DFT results

Crystal	Space group	expt.	Theory	Formation energy [eV per atom]
rhombohedral ordered RbI0.75Br0.25	R-3m	-	r2SCAN+rVV10	-1.77
orthorhombic Be	Pnma	-	r²SCAN	0.06
rhombohedral La2NiRuO6	R-3	-	r2SCAN+U	-2.59
cubic Ba2CaWO6	Fm-3m	-	r²SCAN	-3.07
cubic Rb2TcBr6	Fm-3m	-	r²SCAN	-1.32
CsTl3F4	Cm	-	r²SCAN	-2.12
rhombohedral La2Te3	R-3m	La2Te3 (I-43d): formation enthalpy -784.9 kJ/mol	PBE	-1.49
orthorhombic RhSbSe3	Pnma	-	r2SCAN+rVV10	-0.44
PbF2	P4/nmm	PbF2 (phase not stated): formation enthalpy -663 kJ/mol (298 K)	HSE06	-2.34
Cs2AgCoCl6	Fm-3m	-	r2SCAN+rVV10	-1.50
triclinic Gd4Th3O12	P-1	-	r²SCAN	-3.89
CsFe2As2	I4/mmm	-	r²SCAN	-0.41